Simulation summary

Crystal  Space group  Method  Mean distance from the Si site to its first shell of neighbours [Å]
Rb₂AsSiH  P2₁/m  r2SCAN  1.564
Si₆H₁₈F₂N₂Pd  C2/m  r2SCAN+rVV10  1.485
SiSTe  P2/m  r2SCAN+rVV10  2.366
Si₂H₂Cl₄  P2₁/c  r2SCAN+D3(BJ)  1.473